When monoclinic La₆As₂SbBi₂P (No. 12) is calculated with r²SCAN, the volume per atom is 32.6 Å³ per atom.